Q: What does DD-RSH-CAM give for C vacancy in MgB2C2 [Cmce] (site 8f at 0 0.08 0.77) (remark: further charges may be stable)?
A: The transition level above valence band (+2/+1) is 0.89 eV, the transition level below conduction band (+2/+1) is 1.09 eV, the transition level above valence band (+1/0) is 1.20 eV and the transition level below conduction band (+1/0) is 0.78 eV.

Q: What does r2SCAN+rVV10 with HSE06 band edges give for a C substitutional on O (C_O) in alpha-vanadium pentoxide (site multiplicity 4, Wyckoff letter e, coordinates 0.25 0.57 1.0)?
A: The transition level above valence band (+4/+2) is 2.40 eV and the transition level below conduction band (+4/+2) is 0.86 eV.

Task: estimate the r2SCAN with HSE06 band edges result for Mn on Li's site in LiBa2ReN4 [P21/m] (remark: further charges may be stable).
Answer: transition level above valence band (+3/+2) 0.42 eV, transition level above valence band (+2/+1) 0.54 eV and transition level below conduction band (+1/0) 0.17 eV

Task: estimate the HSE result for a missing N atom (VN) in Y2ScN3 [P-3m1] (2d position, fractional coordinates 1/3, 2/3, 0.85).
Answer: transition level above valence band (+3/+2) 0.24 eV and transition level below conduction band (+3/+2) 0.76 eV